Calculations on Hf0.5Zr0.5O2 in the monoclinic P21/c phase, anion-codoped with N (1.56% of anion sites) and F (1.56% of anion sites) (stress-free, one quasi-random Hf16Zr16O62NF cell) with r2SCAN+rVV10 (remark: not checked against measurements) yield an energy difference from the polar Pca2_1 phase, E − E(Pca2_1) of -41.3 meV per formula unit. With LDA, we obtain for monoclinic HfO2, space group P21/c, with Al on 3.12% and P on 3.12% of cation sites (stress-free, one quasi-random Hf30AlPO64 cell) (remark: not checked against measurements; a more distorted form of the stress-free polar phase is lower) an energy difference from the polar Pca2_1 phase, E − E(Pca2_1) of -49.6 meV per formula unit.